DFT results

r²SCAN run on C2HN3 in Cmc21 finished: VB1–VB2 splitting = 0.13 eV
r2SCAN+rVV10 run on C15H9F5N2O2 in P-1 finished: VB1–VB2 splitting = 0.00 eV
r²SCAN run on Cs2LiNd(BO3)2 in Pbcm finished: VB1–VB2 splitting = 0.00 eV
r²SCAN run on LaMgCuP2 in P3m1 finished: VB1–VB2 splitting = 0.00 eV
r2SCAN+rVV10 run on LiTl2RhBr6 in P-3m1 finished: VB1–VB2 splitting = 0.00 eV
r²SCAN run on Rb2PoTe3O12 in R-3m finished: VB1–VB2 splitting = 0.68 eV
r2SCAN+rVV10 run on C18H28Br2O2 in P-1 finished: VB1–VB2 splitting = 0.96 eV
r2SCAN+rVV10 run on AgBiTe2 in Pnma finished: VB1–VB2 splitting = 0.00 eV